Computed values

ordered W$_{0.5}$Mo$_{0.5}$Se$_{0.5}$Te$_{1.5}$ (space group Pm), bismuth incorporated on the tellurium sublattice (Bi$_{\mathrm{Te}}$) (site 3 of 6), 8.33% Bi substitution by rev-vdW-DF2 => mean density of states in a window of roughly ±0.4 eV centred on E$_F$ 0.401 states/eV per atom
Ag$_4$In(10-11) (space group R-3m), 7.7 Å thin film by PBEsol => electron work function 4.14 eV
NbAu2 (space group P6/mmm), (11-20) surface, 11.6 Å film by PBEsol => theoretical bandgap energy 0.00 eV
ordered In$_{0.5}$GaAl$_{0.5}$Se$_3$(0 0 1) (space group C2/c), 6.5 Å thin film by r²SCAN => theoretical minimum direct band gap 1.931 eV
Zr$_3$GeN$_2$ (space group P6$_3$/mmc), molybdenum incorporated on the zirconium sublattice (Mo$_{\mathrm{Zr}}$) (3-fold site), substituted fraction x = 1/18 by r²SCAN => mean density of states in a window of roughly ±0.4 eV centred on E$_F$ 0.344 states/eV per atom
ordered CuIn$_{0.75}$Al$_{0.25}$O$_2$ (space group P-3m1), neutral indium vacancy (V$_{\mathrm{In}}$) (site 2 of 2), relative to the pure elements, supercell of 48 atoms by rev-vdW-DF2 (remark: doubtful: it includes the strain energy of another functional's geometry) => defect formation energy 6.02 eV
CaInF$_6$(0 0 1) (space group Fm-3m), 8.6 Å thin film by HSE06 => mean density of states in a window of roughly ±0.2 eV centred on E$_F$ 1.874 states/eV per atom
La$_2$O(1 1 0) (space group P4/mmm), 5.1 Å thin film by HSE06 => mean density of states in a window of roughly ±0.2 eV centred on E$_F$ 0.603 states/eV per atom
Sc$_3$S$_2$ (space group R-3m) by PBEsol => cell volume per atom 18.9 A^3/atom
Y$_3$CuAl$_5$(10-10) (space group P-62m), 12.0 Å thin film by vdW-DF3-opt1 (remark: doubtful) => mean density of states in a window of roughly ±0.2 eV centred on E$_F$ 0.513 states/eV per atom
Ru$_4$Pt (space group P6$_3$/mmc) by SevenNet-l3i5 (machine-learned potential) => C$_{44}$ 69.53 GPa, Poisson's ratio (Voigt–Reuss–Hill average) 0.388
Ag$_2$ZnSiS$_2$Se$_2$ (space group P1) by HSE06 => cell volume per atom 22.6 A^3/atom
D019 Ti$_3$In (space group P6$_3$/mmc), gold incorporated on the indium sublattice (Au$_{\mathrm{In}}$), substituted fraction x = 1/6 by PET-MAD-S 1.6 (machine-learned potential) => substitution energy 0.04 eV
Zn$_3$TeSe$_2$ (space group I2$_1$2$_1$2$_1$) by r²SCAN (remark: doubtful) => hole eff. mass (directional harmonic avg.) 0.404 m_e
Ta2W2S3Se5 (space group P3m1), neutral W vacancy (site 2 of 2), 48-atom cell by rVV10 => mean density of states in a window of roughly ±0.4 eV centred on E$_F$ 0.528 states/eV per atom
AuInSn (space group P6$_3$mc), neutral indium vacancy (V$_{\mathrm{In}}$), 24 atoms per supercell by HSE06 => mean density of states in a window of roughly ±0.4 eV centred on E$_F$ 0.359 states/eV per atom
Hf2TiGeO8 (space group P2), neutral Ge-on-Hf antisite (site 2 of 2), 36-atom cell by PBEsol => theoretical largest spacing between adjacent energy levels near the Fermi level 2.969 eV, theoretical HOMO-LUMO energy gap ΔE$_{HL}$ 2.969 eV
MgAs$_2$O$_6$ (space group P-31m) by PBEsol+D3(BJ) (remark: doubtful) => hole eff. mass (directional harmonic avg.) 3.246 m_e
NbIrCuAl(1 1 0) (space group F-43m), 4.3 Å thin film by r²SCAN => γ$_{surf}$ 2.05 J/m2
Li$_3$SbO$_4$ (space group P2/c), sulfur incorporated on the oxygen sublattice (S$_{\mathrm{O}}$) (6-fold site), 12.5% S substitution by HSE06 => theoretical largest spacing between adjacent energy levels near the Fermi level 3.627 eV, theoretical HOMO-LUMO energy gap ΔE$_{HL}$ 3.627 eV
InTiF$_5$ (space group Imm2) by MGGAC => theoretical bandgap energy 1.18 eV
NbMo$_3$S$_7$Se (space group Cm), neutral molybdenum vacancy (V$_{\mathrm{Mo}}$) (next to 6 S), 24 atoms per supercell by rVV10 (remark: doubtful: the cell, or its vacuum, may be too small for this result) => mean density of states in a window of roughly ±0.4 eV centred on E$_F$ 0.203 states/eV per atom
α-Sr$_2$VO$_4$(1 0 0) (space group I4/mmm), 7.6 Å thin film by r²SCAN => γ$_{surf}$ 1.11 J/m2
PtSe$_2$, 2D form by HSE06 => theoretical largest spacing between adjacent energy levels near the Fermi level 1.960 eV, theoretical HOMO-LUMO energy gap ΔE$_{HL}$ 1.960 eV
CaPS$_3$, selenium incorporated on the phosphorus sublattice (Se$_{\mathrm{P}}$) in a sheet, substituted fraction x = 1/6 by HSE06 => total spin moment per cell 1 Bohr magnetons
MgScAu$_2$Si$_2$ (space group Amm2), aluminum incorporated on the silicon sublattice (Al$_{\mathrm{Si}}$), substituted fraction x = 1/8 by r²SCAN => substitution energy 0.17 eV
ScRh6Ga5 (space group C2/m), neutral Sc-on-Rh antisite (next to 7 Ga, 6 Rh and 1 Sc), 36-atom cell, from the pure elements by r²SCAN+D3(BJ)-ATM (remark: doubtful: it includes the strain energy of another functional's geometry) => defect formation energy 1.02 eV
BaCa$_2$As$_2$O$_8$ (space group R-3), neutral calcium vacancy (V$_{\mathrm{Ca}}$), 26 atoms per supercell by optB88-vdW => total spin moment per cell 2 Bohr magnetons, highest spin magnetic moment among all atomic sites 0.307 Bohr magnetons
MnAgIn$_2$Se$_4$ (space group I-42m) by PBEsol+DMFT => largest persistent d-electron local moment in the paramagnet 4.368 Bohr magnetons, maximum instantaneous local moment of a d shell 4.419 Bohr magnetons
RbMgMnCl$_6$ (space group C2) by PBEsol => compression modulus 18 GPa
TiAlBr$_2$Cl$_4$ (space group P-1) by MACE-MPA-0 (machine-learned potential) => cell volume per atom 24.4 A^3/atom
Ca$_3$HfZr$_2$N$_6$ (space group C2/m) by HSEsol (remark: doubtful) => electron effective mass m* 0.30 m_e